Be₃Zn₃S₄Te₂ (P3m1)
functional: r²SCAN
me*: 0.24 m0

ScCdNi₄ (F4̄3m), +2% uniaxial strain along [001]
functional: GGA-PBEsol
wavenumber of the lowest-lying optical phonon at the Brillouin zone centre (negative if imaginary): 128.7 cm⁻¹

ordered SrSe₀.₈Te₀.₂ (Immm)
functional: GGA-PBEsol
static dielectric constant ε0: 11.9

La2CoGaSb (P4/mmm)
functional: mBEEF
remark: doubtful: it includes the strain energy of another functional's geometry
heat of formation: -0.75 eV/atom

CrHfAs₂ (P3̄m1), +1% biaxial strain in the (0001) plane
functional: GGA-PBEsol
volume: 17.7 Å3/atom

ordered In₀.₂Ga₀.₆Al₀.₂N (R3m), +1.6% biaxial strain in the (0001) plane
functional: PET-OMat-S (machine-learned potential)
wavenumber of the lowest-lying optical phonon at the Brillouin zone centre (negative if imaginary): 72.51 cm⁻¹

Lu₂Sn₂O₇ (C2/m)
functional: r²SCAN
heat of formation: -2.65 eV/atom

ordered InAs₀.₈Sb₀.₂ (Imm2)
functional: HISS
computed lowest direct bandgap: 0.544 eV
hole eff. mass (directional harmonic avg.): 0.099 m0

Sn₂BiNbO₆ (R3)
functional: r2SCAN+rVV10
volume: 17.6 Å3/atom

Gd3Pd5RhIn3 (Imm2)
functional: r²SCAN
heat of formation: -0.79 eV/atom

Ag2H6P2IBr (Pm)
functional: optB88-vdW
volume: 18.2 Å3/atom

MgCd2HgSe4 (I-42m)
functional: PET-OMAD-S (machine-learned potential)
wavenumber of the lowest-lying optical phonon at the Brillouin zone centre (negative if imaginary): 32.15 cm⁻¹
Tr(κL)/3 at 300 K: 1.614 W m-1 K-1
phonon thermal conductivity perpendicular to the c-axis at 300 K: 1.704 W m-1 K-1
κL along the c axis at 300 K: 1.434 W m-1 K-1
Tr(κL)/3 at 300 K with zero isotopic mass variance: 1.623 W m-1 K-1

Zr₄AuInN₂ (P6̄m2)
functional: MACE-MPA-0 (machine-learned potential)
shear modulus (VRH average): 61.60 GPa
Hill-averaged Young's modulus: 162.3 GPa
C11: 228.7 GPa
C12: 97.47 GPa
C13: 112.8 GPa
C33: 228.8 GPa

ilmenite-type ZnTiO₃ (R3̄), +2.4% biaxial strain in the (0001) plane
functional: PET-OMat-S (machine-learned potential)
volume: 11.0 Å3/atom

NaCdPS₄ (I4̄)
functional: DSH
computed band gap: 4.99 eV

NaInS₂ (R3̄m)
functional: vdW-DF2
computed lowest direct bandgap: 1.466 eV

SrCaMgSe3 (C2/c)
functional: HSE
remark: without LO-TO splitting
highest phonon wavenumber at q = 0 (without LO–TO splitting): 249 cm⁻¹

Ti₂PdAg (Fm3̄m), on the lattice of Sc2PdAg
functional: HSEsol
electronic density of states near the Fermi level (within about 0.2 eV): 0.471 states/eV per atom
spin polarisation of the electronic states near the Fermi level: -18.54 %
highest spin magnetic moment among all atomic sites: 1.211 μ_B

Al₄N₃Sb (Pm)
functional: r²SCAN
electronic density of states near the Fermi level (within about 0.2 eV): 0.180 states/eV per atom

CrC4 (P4/mnc)
functional: HSE
remark: doubtful
heat of formation: 0.96 eV/atom

Ag₂ZnGeS₃Te (Cm)
functional: SevenNet-0 (machine-learned potential)
remark: without LO-TO splitting
highest phonon wavenumber at q = 0 (without LO–TO splitting): 311 cm⁻¹

NaLiAgSb (F4̄3m)
functional: GGA-PBEsol
wavenumber of the lowest-lying optical phonon at the Brillouin zone centre (negative if imaginary): 92.26 cm⁻¹

TaRh (Pmma)
functional: HISS
wavenumber of the lowest-lying optical phonon at the Brillouin zone centre (negative if imaginary): 24.61 cm⁻¹

NbRhGe (F4̄3m)
functional: MACE-MPA-0 (machine-learned potential)
volume: 18.2 Å3/atom